Computed values

When the band of the Hf-N stretch of NH bonded to C and Hf (one mode per cell) at the reacting site after the step O-HfCl3* + MeNH2 → O-HfCl2(NHMe)* + HCl (earlier: HfCl4 binds at O-H and loses Cl as HCl) on α-cristobalite SiO2(101) surface with 4.9 single silanol groups per nm² (1.6 nm² cell) is calculated with rev-vdW-DF2 (remark: such values missed their lab check in r2SCAN+rVV10; the product may have lower forms; less sure, as it couples to atoms that were held), the harmonic wavenumber is 464 cm-1.

When the complex formed by boron on the silicon site and antisite carbon on the silicon sublattice (B(Si)–C(Si)) in zinc-blende SiC (3C polytype, charge +1, Cs symmetry, local vibrational mode: the highest of 6, mainly a stretch of C-C) is calculated with HSE06 at r2SCAN's lattice (remark: the structure may be metastable in r2SCAN), the harmonic wavenumber is 1141 cm-1.

We ran r2SCAN on Al on Ga's site next to interstitial O in InGaZnO4 (P2/m) (Ga and Zn ordered in rows, charge -2, C1 symmetry, further mode above the host's phonon bands: the 4th highest of 4, largest on an O with 2 Ga and 2 Zn as neighbours) (remark: the structure may be metastable in r2SCAN) and found that its harmonic wavenumber is 728 cm-1.

We ran r2SCAN+rVV10 on the band of the C-H stretch of CH bonded to two C and Co (the lower in wavenumber of 2 such; 2 modes per cell) at the reacting site after the step CoCp(CO)2 → Co(C5H5)(CO)* + CO* on bare (110)-oriented Mo (1.1 nm² cell) (remark: such values missed their lab check in r2SCAN+rVV10; the product may have lower forms) and found that its harmonic wavenumber (intensity-weighted mean) is 3156 cm-1, its anharmonic wavenumber (Morse estimate) is 3023 cm-1 and its harmonic wavenumber with D in place of H is 2336 cm-1.

We ran PBEsol at r2SCAN's lattice on the complex formed by lithium on the gallium site and scandium on the gallium site (Li(Ga)–Sc(Ga)) in wurtzite GaN (P6_3mc, No. 186) (charge -2, Cs symmetry, local vibrational mode: the 2nd highest of 9, mostly of atoms other than the defect's Li) (remark: may lie within the host's longitudinal optical band) and found that its harmonic wavenumber is 735 cm-1.

We ran RPBE at r2SCAN's lattice on the complex formed by carbon on the arsenic site and sulfur on the arsenic site (C(As)–S(As)) in zinc-blende GaAs (charge 0, Cs symmetry, local vibrational mode: the highest of 3, mainly a stretch of Ga-C) and found that its harmonic wavenumber (64-site cell, one k-point) is 572 cm-1.

When a loss peak (mostly the wag of CH2 bonded to C and two Rh) in the infrared difference spectrum (after less before, reacting groups only, field normal to the surface, 20 cm-1 line width) of the step Et* + H* → C2H6 (earlier: C2H6 dissociates at a bond to H) on bare Rh(111) (1.0 nm² cell) is calculated with r2SCAN+rVV10 (remark: such values missed their lab check in r2SCAN+rVV10; the product may have lower forms), the harmonic wavenumber is 1225 cm-1.

We ran rev-vdW-DF2 on the band of the C-H stretch of CH bonded to two C and two Ru (one mode per cell) at the reacting site after the step RuCp2 → C10H9Ru* + H* (RuCp2 dissociates at a C-H bond of a ring) on Ru(0001), with a quarter layer of O in hcp hollows (2×2) (1.0 nm² cell) (remark: such values missed their lab check in r2SCAN+rVV10; the product may have lower forms) and found that its harmonic wavenumber is 2983 cm-1.